{"formula": "cubic BRu6Ta2", "sg": "Fm-3m", "xc": "r2SCAN meta-GGA", "remark": "metallic, and in good metals electrons carry most of the heat", "bulk over shear modulus": 2.03, "longitudinal sound speed [km/s]": 6.15, "transverse sound speed [km/s]": 3.35, "mean sound speed [km/s]": 3.74, "Debye temperature [K]": 466, "minimum lattice thermal conductivity [W/(m K)]": 1.3}
{"formula": "orthorhombic B4Cr3Mn", "sg": "Pmm2", "xc": "r2SCAN meta-GGA", "remark": "metallic, and in good metals electrons carry most of the heat", "bulk over shear modulus": 1.21, "longitudinal sound speed [km/s]": 9.46, "transverse sound speed [km/s]": 5.93, "mean sound speed [km/s]": 6.53, "Debye temperature [K]": 960, "minimum lattice thermal conductivity [W/(m K)]": 2.9}
{"formula": "orthorhombic Al3Hf2Ir2NiZr", "sg": "Amm2", "xc": "r2SCAN meta-GGA", "remark": "metallic, and in good metals electrons carry most of the heat", "bulk over shear modulus": 2.50, "longitudinal sound speed [km/s]": 4.95, "transverse sound speed [km/s]": 2.53, "mean sound speed [km/s]": 2.83, "Debye temperature [K]": 331, "minimum lattice thermal conductivity [W/(m K)]": 0.86}
{"formula": "La2FeCuN", "sg": "P4/mmm", "xc": "r2SCAN meta-GGA", "remark": "metallic, and in good metals electrons carry most of the heat", "bulk over shear modulus": 2.15, "longitudinal sound speed [km/s]": 4.59, "transverse sound speed [km/s]": 2.46, "mean sound speed [km/s]": 2.75, "Debye temperature [K]": 300, "minimum lattice thermal conductivity [W/(m K)]": 0.71}
{"formula": "monoclinic C3N6Sm2", "sg": "C2/m", "xc": "r2SCAN meta-GGA", "bulk over shear modulus": 2.59, "longitudinal sound speed [km/s]": 5.80, "transverse sound speed [km/s]": 2.93, "mean sound speed [km/s]": 3.28, "Debye temperature [K]": 410, "minimum lattice thermal conductivity [W/(m K)]": 1.1}
{"formula": "rhombohedral B6CaO18SnSr6", "sg": "R-3", "xc": "r2SCAN meta-GGA", "bulk over shear modulus": 1.83, "longitudinal sound speed [km/s]": 5.68, "transverse sound speed [km/s]": 3.19, "mean sound speed [km/s]": 3.55, "Debye temperature [K]": 454, "minimum lattice thermal conductivity [W/(m K)]": 1.2}
{"formula": "monoclinic Ba2TiO4 (barium orthotitanate)", "sg": "P21/c", "xc": "r2SCAN meta-GGA", "bulk over shear modulus": 2.20, "longitudinal sound speed [km/s]": 4.66, "transverse sound speed [km/s]": 2.48, "mean sound speed [km/s]": 2.77, "Debye temperature [K]": 316, "minimum lattice thermal conductivity [W/(m K)]": 0.79}
{"formula": "tetragonal CoFePdPt", "sg": "I-4m2", "xc": "r2SCAN meta-GGA", "remark": "metallic, and in good metals electrons carry most of the heat", "bulk over shear modulus": 2.54, "longitudinal sound speed [km/s]": 4.89, "transverse sound speed [km/s]": 2.49, "mean sound speed [km/s]": 2.79, "Debye temperature [K]": 348, "minimum lattice thermal conductivity [W/(m K)]": 0.97}